DFT results

crystal & system & functional & remark & result \\
\hline
amorphous 3:2:1 indium-gallium-zinc oxide & defect-free & HSE06 on r²SCAN geometries & such values missed their lab check; a learned potential made the glass & highest average absolute ⁶⁷Zn quadrupole coupling constant C_Q of 8 quenched models 22.2 MHz; 1σ scatter of the mean quadrupole coupling constant magnitude C_Q of ⁶⁷Zn over 8 quenched samples 0.6 MHz; gallium-71 mean absolute C_Q (average of 8 quenched samples) 16.8 MHz; gallium-71 mean absolute C_Q (min of 8 quenched samples) 15.0 MHz; mean size of the quadrupole coupling C_Q of ⁷¹Ga, highest of 8 quenched samples 18.5 MHz; sample-to-sample 1σ of the mean ⁷¹Ga quadrupolar coupling strength C_Q, 8 quenched samples 1.2 MHz \\
amorphous In-Ga-Zn oxide (In:Ga:Zn = 2:1:3) & 36 Zn atoms, defect-free, quenched sample 6 & LAK on r²SCAN geometries & such values missed their lab check; a learned potential made the glass & mean absolute C_Q(⁶⁷Zn) (all sites) 21.7 MHz; average magnitude of C_Q(⁶⁷Zn) for the 26 Zn atoms bonded to 4 O 22.4 MHz; average magnitude of C_Q(⁶⁷Zn) for the 10 Zn atoms bonded to 5 O 19.8 MHz \\
amorphous 3:1:1 indium-gallium-zinc oxide & 14 Zn atoms, sample 6, generated by quenching, no defect introduced & LAK on r²SCAN geometries & such values missed their lab check; a learned potential made the glass & mean absolute C_Q(⁶⁷Zn) (all sites) 21.4 MHz; average magnitude of C_Q(⁶⁷Zn) for the 11 Zn atoms bonded to 4 O 18.9 MHz \\
amorphous Ga-Zn-O with Ga:Zn = 2:1 & 24 Zn atoms, sample 5, generated by quenching, no defect introduced & r²SCAN with semicore states & such values missed their lab check; a learned potential made the glass & mean absolute C_Q(⁶⁷Zn) (all sites) 24.3 MHz; average magnitude of C_Q(⁶⁷Zn) for the 20 Zn atoms bonded to 4 O 24.4 MHz; average magnitude of C_Q(⁶⁷Zn) for the 3 Zn atoms bonded to 5 O 24.6 MHz \\